First-principles data

| Formula | Case | Functional | Remark | Quadrupole coupling C_Q of ¹⁷O [MHz] |
|---|---|---|---|---|
| amorphous InGaZnO<sub>4</sub> | O atom (bonded to 1 In and 2 Ga; 2.88 Å from the defect) at an O vacancy holding one H (charge -1; as H on metal; the missing O was bonded to 1 Ga and 3 Zn; nearest metals Zn at 1.8 Å, Zn at 1.9 Å, Zn at 2.0 Å, Ga at 3.0 Å and In at 3.3 Å) | HSE06 on r2SCAN geometries | such values missed their lab check; a learned potential made the glass; it may ionize in a larger cell; metals trap two of the electrons, and in HSE06 such forms are almost never as stable as charge +1 | 5.94 |